Calculated properties

Crystal  Theory  Shortest distance to an B atom at the transition state of the lowest-barrier hop [Å]  Transition-state height above the clean surface's topmost atom, for the lowest-barrier hop [Å]  Bader charge at the saddle point of the lowest-barrier hop [e]  Magnitude of the adatom's Hirshfeld spin moment at the transition state of the lowest-barrier hop [μ_B]
single Si adatom on monolayer h-BN  r²SCAN+rVV10  2.97  2.84  -0.01  1.80